[r²SCAN + SOC] C15H18BrNO4S (P21): r2SCAN gap with SOC = 3.89 eV